NaLiCl₂ (Amm2) by RPA@r2SCAN (remark: doubtful: the cell and its end members may not have kept one structure) => formation energy referenced to the P63/mmc phases of LiCl and NaCl 49.88 meV per atom